Calculated properties

Co₇H [R3̄m], (0001) face, another cut by DFT-r2SCAN => surface energy 1.2 J/m²
In2BiSb [P2/m], (001) surface by r²SCAN+rVV10 => surface energy 0.3 J/m²
Al₂CFe₆ [Fm3̄m], (100) face by DFT-PBEsol => surface energy 2.6 J/m²
LiYZn2S4 [P-3m1], (01-14) surface by r²SCAN+rVV10 => surface energy 0.6 J/m²
BiNbReO6 [P21/c], (110) surface by DFT-r2SCAN => surface energy 0.9 J/m²
Sb₄Sn₃ [P4̄3m], (100) face by r²SCAN+rVV10 => surface energy 0.5 J/m²
F₆InTa [R3̄], (101̄1) face by DFT-r2SCAN => surface energy 0.1 J/m²
Mn3Pd [P63/mmc], (0001) surface by DFT-r2SCAN => surface energy 1.5 J/m²